{"formula": "yttrium zirconium scandium phosphide (Y2ZrScP2)", "sg": "Immm", "xc": "r2SCAN+D3(BJ)", "V/N [Å3/atom]": 20.5}
{"formula": "La2YFe3Si6", "sg": "C2/m", "xc": "HSE", "V/N [Å3/atom]": 17.2}
{"formula": "intermetallic ScTiAuGa", "sg": "P4mm", "xc": "HSE", "theoretical band-gap energy [eV]": 0.00}
{"formula": "BaZnO2", "sg": "Cmcm", "case": "+2% biaxial strain in the (010) plane, other dimensions held", "xc": "DD-r2SCANH", "theoretical band-gap energy [eV]": 4.73}
{"formula": "ScRuRh2B", "sg": "P4/mmm", "xc": "GGA-PBEsol", "room-temperature resistivity [μΩ cm]": 16.6}
{"formula": "tantalum sulfide (Ta2S5)", "sg": "C2/m", "xc": "MACE-MPA-0 (machine-learned potential)", "G_Hill [GPa]": 14.16, "Young's modulus E in the Hill approximation [GPa]": 37.00, "Poisson's ratio (Voigt–Reuss–Hill average)": 0.306, "longitudinal wave velocity of the polycrystalline aggregate [km/s]": 3.537, "transverse sound velocity vt of the polycrystalline aggregate [km/s]": 1.869, "Debye temperature from elastic constants [K]": 198.9}
{"formula": "BaSSe", "sg": "Cmcm", "xc": "GLLB-SC", "orientationally averaged effective hole mass (harmonic average) [m0]": 0.761}
{"formula": "N2O2Pt", "sg": "R-3m", "xc": "LDA", "remark": "doubtful: it relaxed to a cell whose proportions differ from the given one's by over 8%", "V/N [Å3/atom]": 12.3}
{"formula": "GeIn2MgN4", "sg": "I-42m", "xc": "PET-OMAD-S (machine-learned potential)", "bulk modulus B0 [GPa]": 139}
{"formula": "ordered Al0.25Ga0.75P", "sg": "Amm2", "xc": "HSE", "theoretical band-gap energy [eV]": 1.77}
{"formula": "intermetallic Cu3Zn2Al", "sg": "Cmmm", "xc": "vdW-DF-C09", "E_f [eV atom⁻¹]": -0.22}
{"formula": "CuInS4Si", "sg": "I-4", "case": "-0.5% biaxial strain in the (001) plane", "xc": "revM06", "theoretical band-gap energy [eV]": 4.51}